First-principles data

## EuScGe₂O₇ in C2, No. 5
DFT-r2SCAN results
hole mass (along b): 4.2 m_e
hole mass (at 12° from the normal to the bc plane): 7.6 m_e
hole mass (at 12° from c): 18 m_e

## LaHBrF in R-3m, No. 166
r²SCAN+rVV10 results
hole mass (in the ab plane): 2.9 m_e
hole mass (along c): 1.3 m_e

## KTbMgBr6 in P-31c
r²SCAN+rVV10 results
hole mass (in the ab plane): 8.8 m_e
hole mass (along c): 2.2 m_e

## Rb2SrThSe4 in P2/m
r²SCAN+rVV10 results
hole mass (along b): 0.67 m_e
hole mass (at 11° from the normal to the bc plane): 1.1 m_e
hole mass (at 11° from c): 2.9 m_e

## SrRhCuH6 in P312
DFT-r2SCAN results
hole mass (in the ab plane): 0.52 m_e
hole mass (along c): 0.88 m_e

## Na₂LiRhO₄ in P2/m, No. 10
DFT-r2SCAN results
hole mass (along b): 1.1 m_e
hole mass (at 2° from [101]): 4.2 m_e
hole mass (at 6° from [10−1]): 10 m_e

## Sr4WN4Cl2 in P21/m
DFT-r2SCAN results
hole mass (along a): 1.1 m_e
hole mass (along b): 2.3 m_e

## Ba₆Te₃SeS₂ in C2/m, No. 12
r²SCAN+rVV10 results
hole mass (along b): 0.70 m_e
hole mass (along a): 0.71 m_e
hole mass (normal to the ab plane): 1.1 m_e

## Ga₂O₃ in R3m, No. 160
DFT-r2SCAN results
hole mass (in the ab plane): 3.0 m_e
hole mass (along c): 0.60 m_e

## K₂InCl₄F in P4/mmm, No. 123
r²SCAN+rVV10 results
hole mass (in the ab plane): 1.3 m_e
hole mass (along c): 20 m_e

## NiTc2O8 in P-3m1
r²SCAN+U+rVV10 results
hole mass (in the ab plane): 4.8 m_e
hole mass (along c): 6.6 m_e

## C₁₀H₁₂O₃ in P-1, No. 2
r²SCAN+rVV10 results
hole mass (at 3° from a): 3.0 m_e
hole mass (at 9° from [011]): 11 m_e

## NaLiNb₂Se₄ in P-3m1, No. 164
DFT-r2SCAN results
hole mass (in the ab plane): 0.71 m_e
hole mass (along c): 0.67 m_e

## Cs₆ZnBr₈ in R-3, No. 148
r²SCAN+rVV10 results
hole mass (in the ab plane): 12 m_e
hole mass (along c): 16 m_e

## Rb₂YNpSe₄ in P2/m, No. 10
r²SCAN+rVV10 results
hole mass (along b): 0.32 m_e
hole mass (at 18° from the normal to the bc plane): 9.8 m_e
hole mass (at 18° from c): 30 m_e

## BaAg₂Se₂ in I4/mmm, No. 139
r²SCAN+rVV10 results
hole mass (in the ab plane): 1.2 m_e
hole mass (along c): 0.61 m_e

## PdRhF₆ in R-3, No. 148
DFT-r2SCAN results
hole mass (in the ab plane): 4.2 m_e
hole mass (along c): 3.5 m_e

## MgZn₂WN₄ in I-42m, No. 121
DFT-r2SCAN results
hole mass (in the ab plane): 1.2 m_e
hole mass (along c): 1.3 m_e

## La3Ta2O2N5 in I4/mmm
DFT-r2SCAN results
hole mass (in the ab plane): 0.66 m_e

## SrThNb₂O₈ in I-4, No. 82
DFT-r2SCAN results
hole mass (in the ab plane): 3.1 m_e
hole mass (along c): 4.4 m_e

## C₉H₁₁ClCu₂O₁₀ in Cmcm, No. 63
r²SCAN+rVV10 results
hole mass (along b): 13 m_e
hole mass (along a): 14 m_e
hole mass (along c): 17 m_e

## CsLaTeCl₂ in Cmcm, No. 63
r²SCAN+rVV10 results
hole mass (along a): 7.2 m_e
hole mass (along c): 8.2 m_e
hole mass (along b): 47 m_e

## Rb₂NaHoCl₆ in I4/m, No. 87
r²SCAN+rVV10 results
hole mass (in the ab plane): 4.9 m_e
hole mass (along c): 2.0 m_e

## Ba2Zn2P3 in C2/m
r²SCAN+rVV10 results
hole mass (along b): 0.27 m_e
hole mass (at 7° from the normal to the ab plane): 0.60 m_e
hole mass (at 7° from a): 20 m_e

## C17H17ClN2O2 in Pc
r²SCAN+rVV10 results
hole mass (at 2° from c): 17 m_e

## Zn2GaV3O8 in R-3
r²SCAN+U results
hole mass (in the ab plane): 11 m_e
hole mass (along c): 13 m_e

## LiBi₃O₄Cl₂ in Amm2, No. 38
DFT-r2SCAN results
hole mass (along b): 1.1 m_e
hole mass (along a): 2.4 m_e
hole mass (along c): 5.5 m_e

## Sr4AsBr5 in C2/m
r²SCAN+rVV10 results
hole mass (along b): 0.40 m_e
hole mass (along c): 3.7 m_e
hole mass (normal to the bc plane): 48 m_e

## TiMo(PO₄)₃ in R3c, No. 161
r²SCAN+U results
hole mass (along c): 36 m_e

## Sr₂ZnRhO₆ in R-3, No. 148
DFT-r2SCAN results
hole mass (in the ab plane): 2.5 m_e
hole mass (along c): 2.0 m_e

## ZrBr₂Cl₂ in P2/c, No. 13
r²SCAN+rVV10 results
hole mass (at 8° from [101]): 0.61 m_e
hole mass (at 9° from [10−1]): 3.0 m_e
hole mass (along b): 19 m_e

## Al(NH₃)₃Cl₃ in P-1, No. 2
r²SCAN+rVV10 results
hole mass (at 26° from [01−1]): 3.0 m_e
hole mass (at 15° from [1−1−1]): 7.7 m_e
hole mass (at 26° from [111]): 30 m_e